[r2SCAN with HSE06 band edges] ordered Ge0.25Si0.75 (P-4m2), Si-site Bi (Bi_Si), an ordered alloy, on the 2g site with 2 Si + 2 Ge neighbours at a mean 2.38 Å, in the growth that favours it most, with chemical potentials relative to the elements of 0 eV for Bi and 0 eV for Si (remark: not checked against measurements): defect formation energy ΔHD,q (q = +1, EF = EV) = 0.82 eV, energy of defect formation with the Fermi level at the gap centre = 1.28 eV
[HSE06 on r2SCAN+rVV10 geometries] freestanding HfO2 membrane with (001) faces and 3 cation layers, derived from the polar oIII polymorph (Pca2_1), polar axis c, with 2 H2O taken up on each face and 1 × (H⁺ taken off on the positive face and H⁺ added on the negative face) per 26 Å² cell (remark: this method missed its lab check; sensitive to the arrangement of H; the k-mesh can miss a band edge): IP (bulk VBM, P⁺ surface) = 6.89 eV, E_vac − E_VBM(bulk) at the negative polar surface = 6.35 eV
[r2SCAN+rVV10] WF6 adsorbate on a clean TiN(100) substrate, coverage 0.86 per nm², intact: shortest F_ads–Ti_surf bond distance = 2.03 Å, shortest W_ads–N_surf bond distance = 2.06 Å, largest W-F bond length change, adsorbed minus free molecule = 0.237 Å
[DFT (r2SCAN)] titanium diboride (TiB2) (P6/mmm), Ti-site Mo (Mo_Ti): partial charge on molybdenum from Bader analysis = 1.01 e, Mo site moment, m(Mo) = 0.0 μB, V_rel = 0.0 Å³, minimum Mo-B distance = 2.39 Å, minimum Mo-Ti distance = 3.02 Å
[RPBE//rev-vdW-DF2] CCHC(C)CHCHCC adsorbed on Ru(0001) precovered with 3.9 O per nm², 1.02 nm² cell (remark: the same calculation in rev-vdW-DF2 missed its lab check on clean surfaces; the layer rearranges into a higher form than its reference, and a lower one may exist): formation energy (reference species: CH4(g), H2(g)) = 12.28 eV, weakening of adsorption relative to the clean surface (positive if weaker) = 1.17 eV
[PBE0-D3(BJ)//ωB97X-D3(BJ)] gaseous SOF3, name: trifluorooxosulfur (remark: this method's mean absolute error is over its lab check's limit): EA_ad = 4.11 eV
[DFT (LDA)] strontium- and tin-codoped wurtzite AlN, with 4.17% and 4.17% of cation sites occupied, respectively, stress-free, one quasi-random Al44Sr2Sn2N48 cell: low-frequency dielectric constant for E ⊥ c, clamped cell = 8.64, low-frequency dielectric constant for E ∥ c, clamped cell = 10.87
[DFT (r2SCAN)] O_i in a-In-Zn-O (In:Zn = 2:1), charge -2, as an oxide ion, with O bonded to In at 2.06 Å, In at 2.13 Å, In at 2.20 Å (remark: a learned potential made the glass): highest local vibrational mode frequency of the defect (harmonic, frozen host) = 572 cm⁻¹, net Bader charge of that oxygen atom = -1.26 e
[transition-state theory on r2SCAN-D4//PBE0-D3(BJ)] gas-phase reaction Ge(iPr)Cl3 → GeHCl3 + propene (remark: not checked against measurements): log10 of the first-order rate coefficient at the high-pressure limit, in s⁻¹, at 200 °C = -24.9, log10 of the first-order rate coefficient at the high-pressure limit, in s⁻¹, at 300 °C = -18.3, log10 of the first-order rate coefficient at the high-pressure limit, in s⁻¹, at 400 °C = -13.5
[ωB97M-V//r2SCAN+rVV10] dimerized Si(100)-(2×1) surface saturated with one Cl atom per dimer atom, reaction Cl* + PH2(tBu) → PH(tBu)* + HCl (PH2(tBu) = (tert-butyl)phosphine), 1.18 nm² cell (remark: r2SCAN+rVV10 missed its lab check on barriers; a higher saddle may lie on the way; the saddle may be that of another motion): transition-state energy relative to the adsorbed state = 1.23 eV, saddle-point energy relative to the isolated reactants = 0.90 eV
[RPBE//r2SCAN+rVV10] (110) face of rutile TiO2 without adsorbates, reaction Ti(hfac)2* + Hhfac(g) → Ti(hfac)3* + H* (on O) at a top Ti atom (originally bonded to 5 O), 1.15 nm² cell (remark: not checked against measurements; a state may be metastable; crowded by its periodic images; sensitive to the slab's thickness): reaction energy of the ligand uptake step = 1.50 eV
[PBEsol ΔSCF on r2SCAN+rVV10 geometries] bare Pnma-NiSi(010) (shortest cell edge along b), C atom (bonded to H and 2 C, and to Si of the surface) of intact adsorbed Pt(MeCp)Me3, coverage 0.89 per nm² (remark: not checked against measurements; the thin slab distorts; the surface is metastable, as it has a lower form; partly dissociated, with a bond stretched by over 18%; at best metastable, as a reacted form is lower): core-level C 1s binding-energy shift (relative to C bonded to H, 2 C and Pt in gaseous Pt(MeCp)Me3, 1.41, 1.43 and 2.33 Å from its heavy neighbours, after adding the adsorbate-free surface's work function) = -1.05 eV